Simulation summary

r2SCAN with half a core hole run on amorphous indium zinc oxide with an atomic In:Zn ratio of 1:2, O atom (neighbours Zn at 1.83 Å (which has 3 O), Zn at 2.07 Å (4 O), Zn at 2.08 Å (4 O), Zn at 2.09 Å (4 O); 2.38 Å from the defect) at an O vacancy (charge +2; the missing O was bonded to 1 In and 3 Zn; nearest metals Zn at 2.1 Å, Zn at 2.3 Å, In at 2.6 Å, Zn at 2.9 Å and Zn at 2.9 Å) (remark: such values missed their lab check; a learned potential made the glass) finished: change in oxygen K-edge X-ray absorption onset energy from that of the same atom without the defect = -0.63 eV, change in oxygen K-edge X-ray absorption centroid energy from that of the same atom without the defect = -0.62 eV
ωB97M-V//ωB97X-D3(BJ) run on metathesis reaction ZrCl₄ + In(CH₃)₃ → Zr(CH₃)Cl₃ + In(CH₃)₂Cl in the gas phase (remark: not checked against measurements) finished: heat of reaction ΔH at 298 K = 21.4 kJ/mol, molar Gibbs energy change on reaction at 100 °C and a pressure of 1 bar = 17.8 kJ/mol, molar Gibbs energy change on reaction at 200 °C and a pressure of 1 bar = 16.4 kJ/mol, molar Gibbs energy change on reaction at 300 °C and a pressure of 1 bar = 14.9 kJ/mol, molar Gibbs energy change on reaction at 400 °C and a pressure of 1 bar = 13.4 kJ/mol
rev-vdW-DF2 run on reaction H2* → 2 H* on Al-terminated RuAl(100) precovered with 7.4 CH3 per nm², surface cell area 1.07 nm² (remark: this method missed its lab check on clean surfaces' barriers; a stray imaginary mode, so a lower structure may lie near) finished: ETS − EIS, with the adsorbed reactant as initial state = 0.97 eV
ωB97M-V//ωB97X-D3(BJ) run on gas-phase dissociation NbPhCl4⁺ → NbPhCl3 + Cl⁺ (remark: not checked against measurements) finished: dissociation energy at 0 K = 7.30 eV
DFT-HSE06 run on beta-Ga₂O₃, Pd-for-Ga substitution, charge -1, spin 1, on the Ga site with 6 O at a mean 2.00 Å, about Cs symmetry, nucleus: O with 3 Ga at 1.84 to 2.03 Å and 1 Pd at 2.17 Å, 2.17 Å from the atom with the most spin, mean of 3 alike finished: ¹⁷O isotropic hyperfine coupling constant = -31.9 MHz, anisotropic part b of the ¹⁷O hyperfine interaction (A∥ = a_iso + 2b) = -7.55 MHz, ¹⁷O quadrupole coupling constant = -2.85 MHz, EFG asymmetry parameter η = 0.75, net spin within the atom's Voronoi cell = 0.083 electrons, l = 0 projected spin population in the atom's PAW sphere = 0.008 electrons
transition-state theory on RPBE//r2SCAN+rVV10 run on a-Ta₂O₅ surface with an areal OH density of 4.7 × 10¹⁴ cm⁻², reaction O-TaCl4* + H2O → O-TaCl3(OH)* + HCl (co-reactant's ligand exchange; following O-H* + TaCl5 → O-TaCl4* + HCl; the grafted Ta is bonded to one O of the surface; one surface proton has also moved), 1.27 nm² supercell (remark: r2SCAN+rVV10 missed its lab check on barriers; one patch of a glass that a learned potential made; the barrier may be largely the molecule's release from another site; the products lie above the transition state; the reference surface relaxed to a lower form) finished: log10 of the pseudo-first-order rate constant (s⁻¹) for reaction of a free site with the gas at 1 Torr and 200 °C = -0.6, log10 of the pseudo-first-order rate constant (s⁻¹) for reaction of a free site with the gas at 1 Torr and 300 °C = -0.2, log10 of the pseudo-first-order rate constant (s⁻¹) for reaction of a free site with the gas at 1 Torr and 400 °C = 0.1, log10(k/s⁻¹) from the adsorbed state at 100 °C = 5.0, log10(k/s⁻¹) from the adsorbed state at 200 °C = 6.4, log10(k/s⁻¹) from the adsorbed state at 300 °C = 7.4
rev-vdW-DF2 run on reaction Ru(MeCp)2* → Ru(MeCp)* + (MeCp)* on Ru(0001) precovered with 7.5 CO per nm², surface cell area 1.59 nm² (remark: this method missed its lab check on clean surfaces' barriers) finished: ETS − EIS, with the adsorbed reactant as initial state = 1.46 eV
HSE06 on r2SCAN geometries run on amorphous indium zinc oxide with an atomic In:Zn ratio of 1:3, O atom (bonded to 2 In and 2 Zn; 3.92 Å from the defect) at an O vacancy holding one H (charge -1; as H on metal; the missing O was bonded to 3 In and 1 Zn; nearest metals In at 1.6 Å, In at 2.0 Å, Zn at 2.3 Å, In at 2.7 Å and In at 3.6 Å) (remark: such values missed their lab check; a learned potential made the glass; it may ionize in a larger cell; metals trap two of the electrons, and in HSE06 such forms are almost never as stable as charge +1) finished: C_Q(¹⁷O) = -1.71 MHz
LAK on r2SCAN geometries run on amorphous indium gallium oxide with an atomic In:Ga ratio of 1:2, In atom (bonded to 5 O at 2.04 to 2.34 Å), undefected host, quenched structure no. 7 (remark: such values missed their lab check, which had only other elements; a learned potential made the glass) finished: ¹¹⁵In nuclear quadrupole coupling constant (C_Q) = -284 MHz
r2SCAN+rVV10 run on uncovered Pt(111) surface, reaction AlMe2(OiPr) → AlMe(OiPr)* + Me* (dissociative adsorption), 1.07 nm² surface cell (remark: its electronic state is in doubt) finished: zero-point correction to ΔE_rxn, from the separated reactants to the product = 0.03 eV
RPBE//rev-vdW-DF2 run on elementary step SiHI₃* → SiI₃* + H* at the Co/Si-terminated (110) surface of CoSi₂ (remark: it probably has a faster way to split; the saddle is mainly another motion than the bond's breaking; the reactant is unbound in this method, so this means little; the top lies below the separated reactants or products) finished: ETS − EIS, with the adsorbed reactant as initial state = -0.04 eV
HSE06 on r2SCAN geometries run on amorphous indium gallium oxide with an atomic In:Ga ratio of 1:5, O atom (bonded to 3 Ga; 2.62 Å from the defect) at an O vacancy holding two H (charge 0; as two H on metals; the missing O was bonded to 3 Ga; nearest metals Ga at 1.9 Å, Ga at 1.9 Å, Ga at 2.1 Å, Ga at 3.1 Å and Ga at 3.6 Å) (remark: such values missed their lab check; a learned potential made the glass) finished: C_Q(¹⁷O) = 5.57 MHz
HISS run on V_O + N near the interface of a-HfO₂ on a-InGa₃Zn₂O₈, distance from interface 2 into the amorphous HfO₂: 0.1 Å (remark: one site in one model; a metastable level in HSE06; the defect moves or rebonds away from this site; includes a wider rearrangement of the stack; the same calculation in HSE06 missed its lab check) finished: (+3/+2) charge transition level above the a-InGa₃Zn₂O₈ VBM = 2.45 eV
DFT-r2SCAN run on amorphous indium zinc oxide with an atomic In:Zn ratio of 1:5, O atom (bonded to 3 In and 1 Zn; 3.58 Å from the defect) at interstitial H (charge -1; as H on metal; nearest metals In at 1.8 Å, Zn at 2.7 Å, In at 2.8 Å, Zn at 2.9 Å and Zn at 2.9 Å) (remark: not checked against measurements; a learned potential made the glass; usually not the lowest form at this charge; includes a lasting rearrangement of the glass; without the cell's charged background, about 0.2 eV higher per unit of positive charge; with the core hole its sign may differ) finished: initial-state contribution to the O 1s binding energy shift from the average over O atoms in the defect-free film = 0.47 eV, ΔEB(O 1s, initial state) with respect to the same site in the defect-free cell = 0.14 eV
DFT-HSE06 run on interstitial atom of B sitting inside the free-standing InSe monolayer (remark: the same atoms are lower as another defect; such sites, shapes and spins missed their lab check) finished: total magnetic moment (spin only) in charge state +2 = 1 μB, d_min(B–Se) in charge state +2 = 1.98 Å, Bader charge of the B atom in charge state +2 = 0.26 e, total magnetic moment (spin only) in charge state +1 = 0.0 μB, d_min(B–Se) in charge state +1 = 2.07 Å, Bader charge of the B atom in charge state +1 = 0.10 e
PBEsol on HSE06 geometries run on c-In₂O₃, Zr-for-In substitution next to F in an interstitial position, charge +1, spin 1/2, on the In site with 6 O at a mean 2.19 Å, about C1 symmetry, nucleus: Zr with 6 O at 2.08 to 2.19 Å and 1 F at 2.09 Å, part of the defect, 2.14 Å from the atom with the most spin (remark: a lower, rearranged state exists) finished: ⁹¹Zr quadrupole coupling constant CQ = 29.8 MHz, net spin within the atom's Voronoi cell = -0.011 electrons
HSE06 ΔSCF on r2SCAN+rVV10 geometries run on bare β-Si3N4(0001), C atom (in C3H7O; bonded to 3 H and C; C-C 1.52 Å) of reacted iPrOH (split into C3H7O (on Si) and H (on N)), coverage 0.67 per nm² (remark: not checked against measurements; the surface is metastable, as it has a lower form; other products may be lower) finished: core-level C 1s binding-energy shift relative to C bonded to 3 H and C in gaseous iPrOH, a mean over 2 such atoms = -0.59 eV
DFT-r2SCAN run on a-InGaZnO (In:Ga:Zn = 3:1:1), O atom (bonded to 3 In and 1 Zn; 2.66 Å from the defect) at an O vacancy (charge +2; the missing O was bonded to 4 In; nearest metals In at 2.2 Å, In at 2.5 Å, In at 2.6 Å, In at 2.7 Å and In at 3.1 Å) (remark: such values missed their lab check; a learned potential made the glass; the sign means little, as η is near 1) finished: C_Q(¹⁷O) = -3.39 MHz, EFG asymmetry parameter η = 0.96
DFT-HSE06 run on Zn_Al defect near the interface between amorphous Al₂O₃ and the amorphous In₃GaZn₂O₈ beneath it, d = 1.3 Å from interface 1 into a-Al₂O₃, local coordination 4 × O (remark: one site in one model; a metastable level; the glass itself may hold the carrier; this method missed its lab check; includes rebonding) finished: vertical CTL (0 → -1) referenced to the VBM of a-In₃GaZn₂O₈ = 2.22 eV, Franck-Condon shift in the final state of the 0 → -1 charge transition = 1.31 eV, vertical CTL (-1 → 0) referenced to the VBM of a-In₃GaZn₂O₈ = 0.15 eV, Franck-Condon shift in the final state of the -1 → 0 charge transition = 0.76 eV, mass-weighted structural difference between the equilibrium geometries in charge states 0 and -1 = 4.9 amu^½ Å
rev-vdW-DF2 run on the reaction WOF3* → WOF2* + F* on Si-terminated tetragonal WSi2(112) precovered with 12.9 O per nm², 1.24 nm² cell (remark: the surface itself rearranges; the layer rearranges into a higher form than its reference, and a lower one may exist; may include a further rebuilding of the surface; a reactant or product has no intact minimum; further bonds break past the saddle) finished: dTS(W-F), breaking bond = 2.52 Å, magnitude of the TS imaginary frequency with the slab atoms held fixed = 24 1/cm, net atomic Bader charges summed over the adsorbate in the transition state = -2.64 e, ZPE correction to the forward barrier = -0.01 eV
r2SCAN+rVV10 run on amorphous SiO₂ (low density), reaction Si-O + NH3 → Si-NH2 + H-O of one molecule with one Si-O bond, at the bond with the most stable TS found (remark: barely checked against measurements; the glass is a bond-switching model; probably about 0.2 eV too low, to judge by coupled cluster on molecules) finished: activation barrier ΔE‡ referenced to the molecule's most stable precursor state at the bond = 1.42 eV
DFT-r2SCAN run on O_i in amorphous InGaZnO₄ with a low mass density of 5.53 g/cm³, site hosting a peroxo group at defect charge 0, one O having Zn and In neighbors at 1.96 and 2.13 Å respectively, its partner three In at 2.18, 2.24 and 2.33 Å (remark: a learned potential made the glass; not checked against measurements, and a related check on crystals missed; a single hole may be bound too weakly; one site in one model; includes a lasting rearrangement of the glass) finished: (0/-) level's depth below the conduction band minimum = 0.52 eV, acceptor ionization energy (0/-) = 0.88 eV, (-/2-) level relative to the valence band maximum = 0.41 eV
DFT-HSE06 run on cassiterite (SnO₂), Fe hopping between interstitial positions, path: the lowest for long-range travel along one line, charge +3 (remark: not checked against measurements) finished: migration energy ΔEm = 0.23 eV, activation volume for migration (positive when the barrier increases with pressure) = 2.0 Å³
r2SCAN+rVV10 run on polar o-HfO₂ with 6.25% of the cations replaced by Sc and 1.56% of the O sites left vacant as compensation, (111) layer under equibiaxial strain of +1%, one Hf₃₀Sc₂O₆₃ special quasi-random cell, domain-wall-free switching through Pbcm with oxygen displaced across the cation layers finished: VTS per cation = 32.99 Å³, calculated bandgap (at the transition state) = 3.86 eV
optB88-vdW on rev-vdW-DF2 geometries run on unmodified iridium (111), ordered monolayer of the thiol C11H25NS (R-SH → RS* + ½ H2, R = 11-aminoundecyl), molecular coverage 5.24 nm⁻², 1 per periodic cell (remark: not checked against measurements; noisy by about 0.05 eV) finished: surface work function prior to functionalisation = 5.77 eV
DFT-r2SCAN run on a-InGaZnO (In:Ga:Zn = 5:1:3), O atom (bonded to 1 In, 1 Ga and 2 Zn; 2.79 Å from the defect) at an O vacancy (charge 0; the missing O was bonded to 2 In and 2 Zn; nearest metals Zn at 1.5 Å, In at 1.9 Å, In at 2.0 Å, Zn at 2.9 Å and Zn at 3.5 Å) (remark: such values missed their lab check; a learned potential made the glass; the structure isn't a minimum in HSE06) finished: C_Q(¹⁷O) = 2.58 MHz, EFG asymmetry parameter η = 0.80
DFT (LDA) run on PtSSe/PtS₂ van der Waals bilayer in AbC BcA stacking, upper PtSSe layer with Se facing PtS₂, S facing vacuum and Pt in between, stacking sequence read from the bottom up, capital letters denote anions, lattice-matched by strain (remark: not checked against measurements) finished: stacking energy relative to AbC AbC = 65.75 meV per unit cell, interlayer spacing d (between the facing atomic planes) = 2.944 Å, electrostatic potential step Δφ across the slab (vacuum above minus below) = -500.1 mV, wavenumber of the rigid-layer shear mode = 13.6 1/cm, rigid-layer LBM frequency = 30.4 1/cm
r2SCAN+rVV10 run on one N atom on free-standing monolayer h-BN with a six-atom hole (one ring) whose 6 rim atoms each carry one H, at the transition state for passing through (remark: changing places with one of the sheet's atoms may be far easier) finished: calculated occupied–unoccupied gap at the Brillouin-zone centre (72-atom periodic sheet) = 2.26 eV
r2SCAN-D4//ωB97X-D3(BJ) run on gas-phase dissociative ionization e⁻ + MoCl2(NCMe)2 → MoCl(NCMe)2⁺ (rearranged) + Cl + 2 e⁻, NCMe: acetonitrile (remark: not checked against measurements) finished: 0 K thermochemical threshold energy = 9.67 eV
r2SCAN ΔSCF on r2SCAN+rVV10 geometries run on Ta(110) (clean surface), C atom (in C2H5Al; bonded to 3 H and Al) of reacted AlMe2Cl (split into C2H5Al (on Ta), H (on Ta) and Cl (on Ta)), adsorbed at an areal density of 0.81/nm² (remark: not checked against measurements; other products may be lower) finished: initial-state part of the C 1s shift (relative to C bonded to 3 H and Al in gaseous AlMe2Cl, after adding the adsorbate-free surface's work function) = 0.50 eV
ωB97M-V/C-PCM//B3LYP-D4 run on Ge–H bond of GeH₂(SiH₃)–H, a SiGe cluster model, cleaved by water with NH₃ assisting, in water, 3 extra explicit H2O, [etchant] = 1 M, direct route, no adduct (remark: this method missed its lab check) finished: free energy of the pre-reaction complex with respect to the isolated reactants at 25 °C = 39.9 kJ/mol, Gibbs free energy of activation for Ge–O bond formation, Ge–H bond cleavage and 2 H transfers at 25 °C relative to the separated reactants = 156.2 kJ/mol, G_rel of the product complex (25 °C, reference: infinitely separated reactants) = 31.5 kJ/mol
optB88-vdW on rev-vdW-DF2 geometries run on clean AlN(101̄0), ordered monolayer of the thiol C11H24OS (R-SH → RS* + H*, R = 11-hydroxyundecyl, H* on a surface anion), molecular coverage 3.24 nm⁻², 1 per periodic cell (remark: not checked against measurements) finished: monolayer formation energy per molecule from the uncoated substrate and the vapor (negative values favorable) = -4.29 eV